Task: estimate the r²SCAN result for hexagonal VNb3S6 (space group P6322).
Answer: formation energy -1.41 eV atom⁻¹